Q: What does transition-state theory on optB88-vdW//r2SCAN+rVV10 (no better than guessing on published processes) give for the initial uptake of MoCl5 after the inhibitor pyrrole (100 Pa; a full layer wherever it stays) on pristine W(110) compared with an amorphous Si3N4 surface carrying 4.3 NH2 and 4.3 NH groups per nm² (10 Pa precursor partial pressure) (remark: r2SCAN+rVV10 missed its lab check on sticking probabilities; first steps on ideal surfaces, not a film's selectivity; one patch of a glass that a learned potential made; the limits are for a further step that takes 1 s or no time; the slab has a lower form; this approach missed its lab check on selectivity; uptake on Si3N4 is rough; uptake on W(110) is rough)?
A: The lower limit of log_10[R_uptake(W(110))/R_uptake(Si3N4)] at 400 °C is -1.3 and the upper estimate of log10 of the uptake rate on W(110) relative to Si3N4 at 400 °C is 0.0.